MgRhSi in Pnma, wavelength: 633, thickness: 10 / PBEsol, for the best-conducting or the mean polarisation (remark: above a zero of ε1 at 3.82 eV that is too damped to count) / energy of the lowest plasmon for the best-conducting or the mean polarisation 18.38 eV